r²SCAN+rVV10 gives a FeNi (101)/Mg<sub>4</sub>Ta<sub>2</sub>O<sub>9</sub> (0001) junction (remark: this method failed a lab check: work of separation) a work of separation of 1.12 J/m².
r²SCAN gives Ni3Si on Si(001), with segregated H an interface energy of 0.84 J/m².
r²SCAN+rVV10 predicts that monolayer GaTe stacked on monolayer HfNCl has a binding energy of 11.85 meV/Å², a spacing of 3.643 Å and an interface dipole of 0.091 eV.
r²SCAN+rVV10 predicts that a RuSb<sub>2</sub> (010)/CaZnF<sub>4</sub> (101) junction has a work of separation of 0.47 J/m², a shortest distance across of 2.02 Å and an interface dipole of -0.34 eV.
r²SCAN+rVV10 gives a FeNi<sub>3</sub> (111)/AlTaO<sub>4</sub> (010) junction a shortest distance across of 1.99 Å and an interface dipole of 1.07 eV.
r²SCAN+rVV10 predicts that I4/mmm Pa(110) on Pm-3m Fe4N(111) has a work of separation of 4.12 J/m², a shortest distance across of 2.34 Å and a contact potential of -1.89 eV.
r²SCAN+rVV10 with HSE06 band edges predicts that I41/amd Mo2N(001) on P-4m2 AlInAs2(001) [zincblende (100)] (remark: this method failed a lab check: a barrier's change between two metals on one substrate) has an electron barrier of 0.88 eV and a hole barrier of 0.52 eV.
r²SCAN+rVV10 gives a hexagonal Si<sub>3</sub>N<sub>4</sub> (0001)/Zr<sub>2</sub>N<sub>2</sub>S (0001) junction a work of separation of 3.69 J/m², a shortest distance across of 1.75 Å and an interface dipole of 0.48 eV.